Computed values

K2NiF4-type Sr2SnO4 [I4/mmm], -2% equibiaxial strain in (001) / DFT-r2SCAN / strain perpendicular to the (001) plane 1.333 %
In2AlP3 [I-4m2], on the lattice of In2AlAs3 / GLLB-SC / CBM effective mass 0.08 m₀
PbSe, sheet / DFT-PBE (remark: without LO-TO splitting) / highest Γ-point phonon frequency 187 cm^-1
ScCu3In2O6 [C2/m] / SevenNet-l3i5 (machine-learned potential) / heat of formation -1.6 eV/atom
Eu5Ta4O15 [P-3m1] / PBE+U / a 5.709 Å / c 11.66 Å
GaBP2 [R3m] / DFT-PBE / mh* (harmonic average over directions) 0.262 m₀
Fe3Ni4Hg [Pmmm], +0.8% equibiaxial strain in (001) / vdW-DF-cx / magnetization M 1.3 Bohr magnetons per atom
TaO2 [Pa-3], on the lattice of RuO2 / MACE-MPA-0 (machine-learned potential) / compression modulus 427 GPa
Li2CuS2 [I-4] / vdW-DF2 (remark: doubtful) / near-Fermi-level density of states (DOS, window half-width ≈ 0.4 eV) 0.635 states/eV per atom
Hf2Ag [I4/mmm], 6 GPa / DFT-PBE / computed bandgap energy 0.0 eV
LiHgC12 [P6/mmm] / DFT-r2SCAN / average volume per atom 12 Å³ per atom
MgY4ScIr2 [R-3m] / DFT (LDA) / near-Fermi-level density of states (DOS, window half-width ≈ 0.2 eV) 0.872 states/eV per atom